{"formula": "tetragonal K₂MgSnTe₄", "sg": "I4̄2m", "xc": "GGA-PBEsol", "effective mass of electrons [m_e]": 0.32}
{"formula": "SnSi3Ge4C8", "sg": "Fmm2", "xc": "LDA", "effective mass of electrons [m_e]": 0.39}
{"formula": "Cs2AgAuCl6", "sg": "I4/mmm", "xc": "GGA-PBEsol", "remark": "doubtful: two programs disagree under PBEsol", "effective mass of electrons [m_e]": 0.21}
{"formula": "MgV2Cl6", "sg": "C2/m", "case": "sheet, 1 layer", "xc": "r²SCAN", "remark": "not the ground state; doubtful", "effective mass of electrons [m_e]": 1.35}
{"formula": "triclinic BaSr₂CrF₈", "sg": "P1̄", "xc": "MS1", "remark": "doubtful", "effective mass of electrons [m_e]": 1.37}
{"formula": "YMoN3", "sg": "P21/m", "xc": "TM", "effective mass of electrons [m_e]": 0.92}
{"formula": "monoclinic Al₃InO₆", "sg": "C2/m", "xc": "r2SCAN+D3(BJ)", "effective mass of electrons [m_e]": 0.39}
{"formula": "monoclinic Bi₈O₈TeS₃", "sg": "C2/m", "xc": "r²SCAN", "effective mass of electrons [m_e]": 0.20}
{"formula": "orthorhombic ScAsSe", "sg": "Pnma", "xc": "HISS", "effective mass of electrons [m_e]": 0.40}
{"formula": "orthorhombic AgInHfS₃", "sg": "Cmcm", "xc": "r²SCAN", "effective mass of electrons [m_e]": 0.37}
{"formula": "WMo2S6", "sg": "Cm", "case": "sheet, 1 layer", "xc": "HSE12+SOC", "effective mass of electrons [m_e]": 0.33}
{"formula": "Si3GeC4", "sg": "Amm2", "xc": "N12", "effective mass of electrons [m_e]": 0.37}
{"formula": "orthorhombic GaSF", "sg": "Pnnm", "case": "2D sheet, 2 layers", "xc": "r²SCAN", "effective mass of electrons [m_e]": 0.34}
{"formula": "rhombohedral MoSSe", "sg": "R3m", "case": "2D sheet, 1 layer", "xc": "HISS", "effective mass of electrons [m_e]": 0.41}
{"formula": "orthorhombic Li₂TlCl₃", "sg": "Immm", "xc": "r2SCAN+SOC", "effective mass of electrons [m_e]": 0.66}
{"formula": "tetragonal MgHgPbSiP₄", "sg": "I4̄", "xc": "r²SCAN", "effective mass of electrons [m_e]": 0.42}